{"formula": "rubidium potassium iron fluoride (RbKFe2F6)", "sg": "P4/mmm, tetragonal", "xc": "PBE+U", "max. atomic spin moment ms [μB]": 3.770}
{"formula": "ordered CdS0.6Se0.4", "sg": "R3m, rhombohedral", "xc": "optB88-vdW", "calculated band gap Eg [eV]": 0.68}
{"formula": "tellurium", "sg": "Pm-3m, cubic", "case": "(001) plane strained biaxially by -1.2%", "xc": "DFT (LDA)", "Fermi velocity averaged over the Fermi surface [10⁵ m/s]": 15.64}
{"formula": "TaRuCoAl intermetallic", "sg": "P4mm, tetragonal", "case": "(001) plane strained biaxially by -0.75%", "xc": "DFT-PBEsol", "a [Å]": 3.044, "c lattice constant [Å]": 5.827, "calculated density [g/cm3]": 11.32, "mean distance to the closest neighbouring atom [Å]": 2.577, "min. Co–1NN distance [Å]": 2.567, "largest Co–ligand distance in the first coordination shell [Å]": 3.044}